r²SCAN predicts that the B-H pair (interstitial B and interstitial H) in Mo in Im-3m (108-site supercell, 3.10 Å apart, sharing 1 host neighbour, B beside 6 Mo, H beside 4 Mo) has a change in the relaxation volume on pairing of 0.0 Å³, a largest displacement of a host atom of 0.41 Å, a Bader charge of B of -1.00 e, a shortest B-Mo distance of 1.98 Å, a Bader charge of H of -0.52 e and a shortest H-Mo distance of 1.82 Å.